First-principles data

bare W(110), C atom (bonded to 2 H and 2 C; C-C 1.51 to 1.52 Å) of intact adsorbed BuSH, coverage 0.88 per nm² by r²SCAN+rVV10 (remark: at best metastable, as a reacted form is lower) => bonded C–H distance 1.10 Å, Δz above the uppermost heavy atom of the adsorbate-free surface 3.6 Å
dehydrated amorphous SiO2 with strained, exposed Si sites and 1.4 free OH/nm², C atom (bonded to 3 H and C; 1.1 Å above the adsorbate-free surface's top heavy atom; one of 2 alike) of intact adsorbed SiH2(NEt2)2, adsorption density 0.69 nm⁻² by r²SCAN+rVV10 (remark: one small patch, and a learned potential made the glass; the surface is metastable, as it has a lower form; at best metastable, as a reacted form is lower) => bonded C–H distance 1.09 Å, bond distance R(C–C) 1.52 Å
bare Pt(111), C atom (in CH3; bonded to 3 H, and to Pt of the surface) of the adsorbed product of the step AlMe2(OiPr) → AlMe(OiPr)* + Me*, coverage 0.94 per nm² by r²SCAN+rVV10 (remark: the program warned about the relaxation's electronic state; the product may have lower forms) => bonded C–H distance 1.09 Å, C–Pt bond length to the surface 2.06 Å, Δz above the uppermost heavy atom of the adsorbate-free surface 2.3 Å
hydroxylated wurtzite ZnO(0001) (5.6 bridging OH/nm²), C atom (in C5H15N2Sn; bonded to 3 H and Sn) of the adsorbed product of the step O-H* + SnMe(NMe2)3 → O-SnMe(NMe2)2* + HNMe2, adsorption density 0.92 nm⁻² by r²SCAN+rVV10 (remark: the slab has an unscreened polarization field; the product may have lower forms) => bonded C–H distance 1.09 Å, bonded C–Sn distance 2.18 Å, Δz above the uppermost heavy atom of the adsorbate-free surface 1.8 Å
Al(111) (clean surface), C atom (in C6H14N; bonded to 3 H and C; one of 4 alike) of the adsorbed product of the step SiH3(NiPr2) → SiH3* + NiPr2*, adsorption density 0.91 nm⁻² by r²SCAN+rVV10 (remark: the product may have lower forms) => bonded C–H distance 1.09 Å, bond distance R(C–C) 1.53 Å, Δz above the uppermost heavy atom of the adsorbate-free surface 3.9 Å
clean Ge(100)-p(2×2) surface with asymmetric dimers, C atom (in C2H5; bonded to 3 H and C) of reacted GaEt3 (split into C4H10Ga (on Ge) and C2H5 (on Ge)), adsorption density 0.78 nm⁻² by r²SCAN+rVV10 (remark: other products may be lower) => bonded C–H distance 1.09 Å, bond distance R(C–C) 1.52 Å, Δz above the uppermost heavy atom of the adsorbate-free surface 1.2 Å
Si0.5Ge0.5(100), with OH on each dimer's Si and H on its Ge, on alternate sides of the row, C atom (in C5H13AlO; bonded to 3 H and C; one of 2 alike) of reacted AlMe2(OiPr) (turned into C5H14AlO2 (with OH from the slab, on Si)), coverage 0.82 per nm² by r²SCAN+rVV10 (remark: one random arrangement of the alloy; other products may be lower) => bonded C–H distance 1.09 Å, bond distance R(C–C) 1.51 Å, Δz above the uppermost heavy atom of the adsorbate-free surface 0.4 Å
hydroxylated α-Al2O3(0001) surface with 15.3 bridging OH groups per nm², C atom (in a molecule with no bond to the surface; bonded to 3 H and C; one of 3 alike) of intact adsorbed dicobalt hexacarbonyl tert-butylacetylene, adsorption density 0.73 nm⁻² by r²SCAN+rVV10 => bonded C–H distance 1.09 Å, bond distance R(C–C) 1.54 Å, Δz above the uppermost heavy atom of the adsorbate-free surface 3.4 Å
(001)-oriented anatase TiO2 after surface hydroxylation (4.7 × 10¹⁴ terminal OH groups/cm²), C atom (bonded to 2 H, O and C) of intact adsorbed EtOH, adsorption density 0.78 nm⁻² by r²SCAN+rVV10 (remark: the real surface's full reconstruction is left out) => bonded C–H distance 1.09 Å, bonded C–O distance 1.45 Å, bond distance R(C–C) 1.51 Å, Δz above the uppermost heavy atom of the adsorbate-free surface 1.6 Å